Calculated properties

## interstitial As at the Σ5 (001) twist grain boundary in diamond-cubic Si, charge state 0, one solute atom per 1.48 nm²
HSE06 hybrid DFT results
remark: not checked against measurements
E$_{seg}$,min (from a bulk Si interstitial site, negative if bound): -2.12 eV